Within transition-state theory on rev-vdW-DF2//r2SCAN+rVV10 (no better than guessing on published processes), the initial uptake of isopropoxodimethylaluminium with no inhibitor on pristine Mo(110) compared to a-SiO<sub>2</sub> with a surface OH density of 4.1 per nm² (precursor gas at 10 Pa) (remark: this method missed its lab check on sticking probabilities; first steps on ideal surfaces, not a film's selectivity; one patch of a glass that a learned potential made; the reference surface relaxed to a lower form; the slab has a lower form; this approach missed its lab check on selectivity; uptake on Mo(110) may be too high; uptake on SiO2 may be too high) is found to have a lg of the substrate-to-substrate uptake rate ratio, Mo(110) divided by SiO<sub>2</sub>, T = 150 °C of 0.0, a lg of the substrate-to-substrate uptake rate ratio, Mo(110) divided by SiO<sub>2</sub>, T = 250 °C of 0.0 and a lg of the substrate-to-substrate uptake rate ratio, Mo(110) divided by SiO<sub>2</sub>, T = 350 °C of 0.0.